Simulation summary

| Formula | Space group | System | Functional | Remark | Result |
|---|---|---|---|---|---|
| sodium trichlorostannate | No. 36 | - | r2SCAN+rVV10 | - | V/N 27.4 Å³ per atom |
| Pb$_2$SrBaBr$_8$ | No. 2 | - | rVV10 | - | ΔE$_f$ -1.79 eV atom⁻¹ |
| Ga$_2$In$_3$Sc$_3$N$_8$ | No. 10 | -2.4% biaxial strain in the (010) plane | HSE06 | - | theoretical minimum direct band gap 2.728 eV |
| Pb5STe4 | C2/m | - | r2SCAN | without LO-TO splitting | ω$_{max}$(Γ) 155 cm^-1 |